According to r2SCAN+rVV10, a surface Ga atom (bonded to 3 N, and to 2 F of the adsorbate; level with the adsorbate-free surface's top heavy atom) beside intact adsorbed MoF6 on bare GaN(10-10) (coverage 1.01 per nm²) has a minimum bond distance r_min(Ga–N) of 1.91 Å, a longest Ga-N bond distance of 2.04 Å, a shortest Ga–F_ads bond distance of 2.03 Å and a distance from Ga to its farthest bonded F neighbour in the adsorbate of 2.04 Å.